At the PBE0-D3(BJ)//ωB97X-D3(BJ) level, the gas-phase dissociation Ir(EtCp)(C2H4)2 → Ir(EtCp)(C2H4) + C2H4 (remark: not checked against measurements) shows a bond dissociation energy D_0 of 2.17 eV. At the PBEsol level, the band of the rock of CH3 bonded to C (mixed with the rock of CH3 bonded to N; the highest in wavenumber of 3 such; 4 modes per cell) at the reacting site after the step O-H* + Hf(NEtMe)4 → O-Hf(NEtMe)3* + HNEtMe on 2×1-reconstructed (100) face of germanium with each row consisting of identically oriented OH–Ge–Ge–H dimers (1.3 nm² cell) (remark: the product may have lower forms) shows an intensity-weighted band centre (harmonic) of 1048 1/cm.